First-principles data

barium metaniobate in C2/m, #12, V_Nb⁰, 27-atom cell
functional: GGA-PBEsol
remark: doubtful: the cell isn't fully relaxed
cell spin magnetic moment: 1 μ_B
maximum spin magnetic moment on a single atom: 0.629 μ_B

tantalum diboride in I4₁/amd, #141
functional: HSE
calculated band gap: 0.00 eV
lab value: TaB2 (P6/mmm): band gap 0 eV (metallic, no gap)

IrPd₂Sn₄, (101̄1)-oriented film, about 11 Å thick (on the ordered crystal's own axes), with Pb for the outermost Sn
functional: HSE
calculated band gap: 0.00 eV

Ti3Si5C8 in Pm, neutral Si vacancy (site 5 of 5), 32-atom cell
functional: HSE
remark: doubtful: the cell, or its vacuum, may be too small for this result
calculated maximum gap around the Fermi energy: 1.308 eV
calculated gap between the highest occupied and lowest unoccupied levels: 1.308 eV

Sc₄AuZnGa₂ in R3̄m, #166, Cu_Zn, 1 in 4
functional: HSEsol
DOS near EF (about ±0.4 eV): 0.441 states/eV per atom

beta-MoB2 in R-3m, Cd substituting for Mo, 1 in 8
functional: TM
DOS near EF (about ±0.4 eV): 0.255 states/eV per atom

Zr₂AgAl(1 0 0) surface in I4/mmm, #139, 4.3 Å film
functional: GGA-PBEsol
DOS near EF (about ±0.2 eV): 1.741 states/eV per atom

W₃Te₄, (101̄1)-oriented film, about 14 Å thick, with S for the outermost Te
functional: GGA-PBEsol
average nearest-neighbor distance: 2.631 angstrom
thickness excluding van der Waals radii: 11.72 angstrom
first-neighbor distance from a substitutional site to the film's host atoms: 2.402 angstrom

AgCNS in Pnnm, Se substituting for N, 12.5% Se
functional: r2SCAN+D3(BJ)-ATM
cell spin magnetic moment: 1 μ_B
maximum spin magnetic moment on a single atom: 0.373 μ_B

Fe₇GaAl₄(101̄0) surface in P3̄m1, #164, 7.0 Å film
functional: GGA-PBEsol
calculated band gap: 0.00 eV

ThIrSi₃(1 0 0) surface in I4mm, #107, 4.2 Å film
functional: r²SCAN
DOS near EF (about ±0.2 eV): 0.478 states/eV per atom

La₃NiSi₃(0 1 0) surface in Imm2, #44, 6.5 Å film
functional: r²SCAN
surface energy γ: 1.41 J m-2

WFePd₆ in P4/mmm, #123, V_W⁰, 32-atom cell, from the pure elements
functional: vdW-DF2
remark: doubtful: it includes the strain energy of another functional's geometry
ΔEf: -1.49 eV

Ag₂HgSnS₄ in Pmn2₁, #31
functional: r2SCANh
calculated maximum gap around the Fermi energy: 1.012 eV
calculated gap between the highest occupied and lowest unoccupied levels: 1.012 eV
lab value: band gap 1.32 eV (wurtzite-stannite)

Hf2TiSe2Te4, neutral Te vacancy (next to 1 Hf and 2 Ti) in a sheet, 27-atom cell
functional: r²SCAN
thickness excluding van der Waals radii: 3.735 angstrom
average nearest-neighbor outward relaxation at the defect site: 0.365 angstrom
maximum atomic displacement in the host lattice: 0.406 angstrom

Cd₂HgZn₂S₅ in Cm, #8, Hg_Zn⁰ (site 2 of 2), 30-atom cell, from the pure elements
functional: MACE-MPA-0 (machine-learned potential)
ΔEf: 1.37 eV

Pd₅Au₄Bi(1 1 0) surface in P4/mmm, #123, 4.7 Å film
functional: HSE
calculated band gap: 0.00 eV

CsKPdH4 in I-4m2, (100) surface, 12.1 Å film
functional: r2SCAN+D3(BJ)-ATM
electron affinity (EA): 1.55 eV

ScZrN₂ in R3̄m, #166, C_N, 1 in 14
functional: GGA-PBEsol
substitutional energy: 2.31 eV

NaGaO2 in Pna21, (010) surface, 10.8 Å film
functional: SevenNet-0 (machine-learned potential)
surface energy γ: 1.02 J m-2

Ga₄P₃Bi in P4̄3m, #215
functional: HSE
calculated band gap: 0.66 eV

Zr₃In₂Al(1 1 0) surface in P4/mmm, #123, 6.5 Å film
functional: GGA-PBEsol
WF: 3.87 eV

HfZrSSe₃ in P3̄m1, #164, Sᵢ⁰, 48-atom cell, from the pure elements
functional: optB88-vdW
remark: doubtful: it includes the strain energy of another functional's geometry
ΔEf: 1.05 eV

Rb4PtAs2 in R-3m, P substituting for As, 1 in 8
functional: r2SCAN+SOC
DOS near EF (about ±0.4 eV): 0.640 states/eV per atom

MoSTe in Pmmn, #59, two-dimensional (2D) nanosheet, 2 layers
functional: MS-PBEl
electron affinity (EA): 3.90 eV

CrAg8 in I4/mmm, (001) surface, 6.1 Å film
functional: GGA-PBEsol
surface energy γ: 1.20 J m-2

SrMg2Ag9 in C2/m, In substituting for Ag (site 1 of 3), 1 in 27
functional: r²SCAN
remark: doubtful
substitutional energy: -0.17 eV

Rb₂PdH₄(1 0 0) surface in I4/mmm, #139, 9.0 Å film
functional: AM05
E_vac − E_VBM: 4.27 eV

ScCu₄P₂, (112̄0)-oriented film, about 8 Å thick (on the ordered crystal's own axes), with Ag for the outermost Cu
functional: LDA
WF: 4.73 eV

Sc2PbZrO6 in R3, neutral Sc vacancy (site 2 of 2), 70-atom cell
functional: DD-RSH-CAM
remark: doubtful
calculated maximum gap around the Fermi energy: 2.253 eV

GdAgSi in P6̄2m, #189, Y_Gd, 1 in 9
functional: HSE
DOS near EF (about ±0.4 eV): 0.132 states/eV per atom
spin polarization near the Fermi level: 8.69 %
cell spin magnetic moment: 56.42 μ_B
maximum spin magnetic moment on a single atom: 7.101 μ_B

La₂ZnN₂ in I4/mmm, #139, O_N, 1 in 10
functional: r²SCAN
length of lattice vector a: 3.741 angstrom
c: 12.91 angstrom
mean nearest-neighbor distance dNN of the dopant site: 2.251 angstrom
change in average atomic volume: -0.089 %